Simulation summary

HSE06 hybrid DFT run on monoclinic ErDyO2Te (space group P2_1/m) (remark: 4f levels left out) finished: computed energy gap = 2.60 eV
r2SCAN meta-GGA run on CaZn2Al6 (space group P4/mmm) finished: electric field gradient (EFG) Vzz at calcium nuclei = 1.07 ×10²¹ V/m², (Vxx − Vyy)/Vzz at the Ca site = 0.00, absolute value of eQV_zz/h at the calcium nucleus = 1.05 MHz, highest Ca NQR frequency = 0.226 MHz, electric field gradient (EFG) Vzz at zinc nuclei = -3.72 ×10²¹ V/m², (Vxx − Vyy)/Vzz at the Zn site = 0.00
r2SCAN meta-GGA run on orthorhombic HfSc5 (space group Amm2) finished: NN Sc–Hf separation = 3.20 angstrom, dNN(Sc–Sc) = 3.21 angstrom
r2SCAN+rVV10 run on triclinic C9H3F5O2 (space group P-1) finished: B/G = 2.37, longitudinal sound velocity = 3.31 km/s, shear wave velocity = 1.72 km/s, average sound velocity = 1.92 km/s, Debye temperature (ΘD) = 263 K, κL,min = 0.79 W/(m·K)
r2SCAN meta-GGA run on hexagonal ZnMgTh (space group P-62m) finished: imaginary dielectric function ε2 (interband only) at 3 eV = 8.1, imaginary dielectric function ε2 (interband only) at 5 eV = 4.2
r2SCAN meta-GGA run on orthorhombic Ni5YSi2 (space group Immm) finished: average Bader charge of Y = 1.73 e, average Bader charge of Ni = -0.43 e, average Bader charge of Si = 0.21 e
r2SCAN meta-GGA run on monoclinic Ni4TiZrHfAs4 (space group Pm) finished: Bader volume averaged over Hf sites = 13.3 Å^3, Bader volume averaged over Zr sites = 13.4 Å^3, Bader volume averaged over Ti sites = 10.2 Å^3, Bader volume averaged over Ni sites = 12.8 Å^3, Bader volume averaged over As sites = 20.3 Å^3
r2SCAN meta-GGA run on Ta6NbRu2 (space group C2/m) finished: DOS(EF) = 0.60 per eV per atom
r2SCAN meta-GGA run on monoclinic SnCuPt4 (space group C2/m) finished: E_f = -0.23 eV per atom
r2SCAN meta-GGA run on tetragonal NiCaGe (space group I4_1md) finished: plasma frequency = 3.05 eV, rms electron group velocity at EF = 3.64 ×10⁵ m/s, bulk resistivity × electron mean free path = 23.0 ×10⁻¹⁶ Ω m², minimum plasma frequency = 2.90 eV, maximum plasma frequency = 3.34 eV, resistivity–mean free path product along the best axis = 21.7 ×10⁻¹⁶ Ω m²
HSE06 hybrid DFT run on cubic PbAuY (space group F-43m) finished: computed fundamental gap including spin–orbit effects = 0.00 eV
r2SCAN meta-GGA run on Ca2C2H (space group C2/c) finished: spectral reflectance R(λ) at 450 nm = 11 %, spectral reflectance R(λ) at 550 nm = 14 %, spectral reflectance R(λ) at 633 nm = 12 %, spectral reflectance R(λ) at 650 nm = 12 %
r2SCAN meta-GGA run on monoclinic CsO3 (space group P2_1/c) finished: elastic stiffness constant C46 = -0.1 GPa
r2SCAN meta-GGA run on CsGaHP3O10 (space group P2/c) finished: absolute value of eQV_zz/h at the gallium nucleus = 7.96 MHz, highest Ga NQR frequency = 4.18 MHz, electric field gradient (EFG) Vzz at hydrogen nuclei = 0.62 ×10²¹ V/m², (Vxx − Vyy)/Vzz at the H site = 0.35, absolute value of eQV_zz/h at the hydrogen nucleus = 0.043 MHz, highest H NQR frequency = 0.036 MHz
r2SCAN+rVV10 run on triclinic LiCs2PS4 (space group P-1) finished: average electron effective mass = 1.30 m₀
r2SCAN+rVV10 run on triclinic C18H24O2 (space group P-1) finished: Bader volume averaged over C sites = 9.2 Å^3, Bader volume averaged over H sites = 6.6 Å^3, Bader volume averaged over O sites = 13.9 Å^3